{"compound": "Σ5 (001) twist grain boundary in diamond-cubic C", "method": "r2SCAN", "remark": "not checked against measurements", "work of separation into two free surfaces [J m⁻²]": 7.69}
{"compound": "bare Cu(111)", "system": "C atom (bonded to H, C and S; one of 2 alike) of intact adsorbed thiophene, coverage 1.14 per nm²", "method": "r²SCAN ΔSCF on r²SCAN+rVV10 geometries", "remark": "its lab check passed, but had no case like this", "C 1s core-level binding energy (CLBE, Fermi-level reference, aligned to one measured peak) [eV]": 284.78}
{"compound": "Sc-doped, O-deficient tetragonal HfO2 (P42/nmc) with Sc on 12.5% of cation sites and compensating vacancies on 3.12% of O sites", "system": "on a (111) polar-phase template at -2% epitaxial strain, in its own energetically favored orientation, one Hf28Sc4O62 quasirandom configuration", "method": "LDA", "remark": "not checked against measurements; the tetragonal cell is distorted, and is tetragonal only on average", "minimum pseudocubic lattice parameter [Å]": 5.000, "median of the three pseudocubic lattice parameters [Å]": 5.003, "longest edge of the pseudocubic cell [Å]": 5.065}
{"compound": "reaction MoCp2Cl2* + O* → MoCpCl2* + cyclo[CH(O)CHCHCHCH]* on Mo(110)", "method": "rev-vdW-DF2", "remark": "this method missed its lab check; the barrier may be far too high, as the path may not begin at the reactant's lowest pose; only an estimate, as no saddle converged; further bonds break past the saddle", "barrier height from the separately adsorbed reactants [eV]": 1.05}
{"compound": "amorphous AlF3", "system": "reaction Al(CH3)2* + F* + CH4(g) → Al(CH3)3* + HF(g) at a top Al atom (originally bonded to 5 F), 1.39 nm² cell", "method": "rev-vdW-DF2//r²SCAN+rVV10", "remark": "not checked against measurements; a state may be metastable; one site of one small amorphous model", "reaction energy of the ligand's uptake [eV]": 2.87}
{"compound": "gaseous Ir(NO)", "system": "name: nitrosyliridium", "method": "ωB97X-D3(BJ)", "distance between Ir and N [Å]": 1.656}
{"compound": "zinc-blende GeSi", "space_group": "F-43m", "system": "interstitial K", "method": "DD-RSH-CAM", "remark": "a lower state may be missing; this method missed its lab check", "highest thermodynamically stable charge state [e]": 1, "lowest value of q among the stable charge states [e]": 0.00}
{"compound": "gas-phase reaction Al(N(CH3)2)2(iPr-amd) → Al(CH3CH(CH3)NC(CH2)NCH(CH3)CH3)(N(CH3)2) + HN(CH3)2", "system": "iPr-amd: N,N'-diisopropylacetamidinate", "method": "optB88-vdW//PBE0-D3(BJ)", "remark": "the same calculation in ωB97M-V missed its lab check on main-group barriers; the saddle lies below the separated products", "ΔH‡(298 K), single step [kJ/mol]": 158.3}
{"compound": "planar-constrained hexagonal h-GaN with 16.7% of the cations replaced by Ca and 16.7% by Si", "system": "0 GPa, Ga32Ca8Si8N48 quasirandom supercell, single configuration", "method": "r²SCAN+rVV10", "effective CN of N": 3.2, "average bond length of N [Å]": 1.919}
{"compound": "the gas-phase abstraction Pt(acac)2 + H → Pt(CH3C(O)CHC(CH2)O)(acac) + H2", "system": "acac: acetylacetonate", "method": "ωB97X-D3(BJ)", "entropy of activation at 298 K and 1 bar (doublet pathway, from separated reactants) [J/(mol K)]": -83.2, "zero-point energy of the doublet transition state relative to the separated reactants [kJ/mol]": -6.6}
{"compound": "hydrogenated amorphous silicon carbide (a-SiC:H, 42 at.% H, Si40C44H60 cell)", "system": "reaction Si-C + H2 → Si-H + H-C of one molecule with one Si-C bond, bond with min. ETS among those tested", "method": "PBE0-D3(BJ) on r²SCAN+rVV10 geometries", "remark": "barely checked against measurements; the glass is a bond-switching model; probably about 0.2 eV too low, to judge by coupled cluster on molecules", "activation energy relative to the molecule's lowest-energy state next to the bond [eV]": 1.20}
{"compound": "Si(100)-(2×1):H with one H per dimer atom", "system": "reaction Si-H* + Si2H6 → Si-SiH3* + SiH4, 1.18 nm² periodic slab model", "method": "rev-vdW-DF2//r²SCAN+rVV10", "remark": "r2SCAN+rVV10 missed its lab check on barriers", "activation energy from the adsorbed state [eV]": 2.13, "ΔETS (vs. separated reactants) [eV]": 1.78}
{"compound": "gas-phase DEA reaction ZrF3(OH) + e⁻ → ZrF2(OH) + F⁻", "method": "ωB97M-V//ωB97X-D3(BJ)", "remark": "not checked against measurements", "thermochemical threshold at 0 K [eV]": 3.38}
{"compound": "4H-SiC", "space_group": "P63mc", "system": "P on C's site next to a vacancy of C, 4H polytype, charge 0, spin 1/2, on the hexagonal site of C and the quasi-cubic site of C, about Cs symmetry, nucleus: C with 4 Si at 1.86 to 1.90 Å, 1.9 Å from the atom with the most spin, mean of 2 alike", "method": "r²SCAN on HSE06 geometries", "remark": "this charge is never the stable one; in a test radical the isotropic part was over 25% off the all-electron value", "¹³C isotropic hyperfine parameter a_iso [MHz]": 5.73, "¹³C anisotropic hyperfine parameter b (A∥ = a + 2b) [MHz]": 1.63}
{"compound": "pair of neutral Rb and Os atoms in vacuum", "system": "pair energy minus the sum of the isolated-atom energies, lowest state found", "method": "scalar-relativistic CCSD(T)", "remark": "not checked against measurements; lacks spin-orbit coupling, which matters here", "energy relative to the separated atoms at R = 1.1 Å [eV]": 145.2, "energy relative to the separated atoms at R = 1.2 Å [eV]": 92.71, "energy relative to the separated atoms at R = 1.3 Å [eV]": 59.76, "energy relative to the separated atoms at R = 1.4 Å [eV]": 38.70, "energy relative to the separated atoms at R = 1.5 Å [eV]": 24.93, "energy relative to the separated atoms at R = 1.6 Å [eV]": 15.75}
{"compound": "CH on the Si-terminated IrSi(011) surface (axes b < a < c)", "method": "rev-vdW-DF2", "q_ads (Bader) [e]": -0.93, "adsorption-induced work function change at a coverage of one adsorbate per 1.57 nm² [eV]": -0.07, "highest harmonic vibrational frequency of the adsorbate [1/cm]": 3050}
{"compound": "reaction Ru(acac)2(CO)2* → Ru(CH3C(O)CHC(CH2)O)(acac)(CO)2* + H* on Ru(0001) precovered with 1.9 acac per nm²", "system": "1.59 nm² cell, acac: acetylacetonate", "method": "harmonic transition-state theory on r²SCAN+rVV10//rev-vdW-DF2", "remark": "the same calculation in rev-vdW-DF2 missed its lab check on clean surfaces' barriers; any barrier to entering the layer is left out; may be too fast, as any rise to the separated fragments isn't counted", "log₁₀ of the reaction probability per gas-surface collision at 300 °C, without blocking by the layer": 0.0}
{"compound": "zinc-blende InP", "space_group": "F-43m", "system": "Ga on P's site, net spin 1 μB at charge -1 and 0 μB at charge -2", "method": "HSE06", "remark": "such barriers missed their lab check, and real ones can be far lower", "classical barrier to electron trapping by the defect in charge state -1, from configuration-coordinate curves [eV]": 0.00, "activation barrier for capture of an electron at charge -1, Marcus model [eV]": 0.00, "Marcus barrier for hole capture in charge state -2 [eV]": 0.68}
{"compound": "Si3N4 on the polar faces of GaN", "system": "N atom (bonded to 2 Si at 1.74 to 1.75 Å and 1 Ga at 1.92 Å; 3.0 Å from the defect's centre; 1.1 Å into the amorphous Si3N4 from the interface at the Ga face (0001) of GaN) at an N vacancy (charge 0; spin moment 1 μB; 1.4 Å into the GaN from the interface at the Ga face (0001) of GaN) in a stack", "method": "r²SCAN ΔSCF on HSE06 geometries", "remark": "atoms' shifts narrowly missed their lab check; one small model of the interface; the mean of any spin-split line; includes this model's interface dipole", "N 1s binding energy minus its average over interior sites of the GaN without the defect [eV]": -0.23}
{"compound": "gas-phase dissociative electron attachment e⁻ + Ti(OiPr)2 → Ti(OiPr)⁻ + OiPr", "method": "PBE0-D3(BJ)//ωB97X-D3(BJ)", "remark": "not checked against measurements", "thermochemical threshold at 0 K [eV]": 4.23}
{"compound": "the gas-phase dissociative electron attachment e⁻ + TiCp(OH)2 → TiCp(OH) + OH⁻", "method": "B2GP-PLYP-D3(BJ)//ωB97X-D3(BJ)", "remark": "not checked against measurements", "thermochemical threshold at 0 K [eV]": 3.13}
{"compound": "Mo in place of one Rh atom 4.3 Å below the Rh(111) surface", "method": "r²SCAN+rVV10 on rescaled rev-vdW-DF2 geometries", "remark": "the same calculation in rev-vdW-DF2 missed its lab check on pure metals; the slab may have a lower magnetic state", "substitution energy of Mo for Rh relative to bulk Mo and bulk Rh [eV]": -1.03}
{"compound": "gas-phase dissociation ZnEt(tBu)⁺ → Zn(tBu) + C2H5⁺", "method": "ωB97M-V//ωB97X-D3(BJ)", "remark": "not checked against measurements", "fragmentation energy at 0 K [eV]": 3.09}
{"compound": "CoSi", "space_group": "P213", "system": "(310) surface plane, outer planes as cut: Co/Si/Co/Co at depths of 0.0/0.3/0.4/0.5 Å", "method": "RPBE//rev-vdW-DF2", "remark": "not checked against measurements", "γ_surf (at mid-range chemical potentials) [J m⁻²]": 2.2}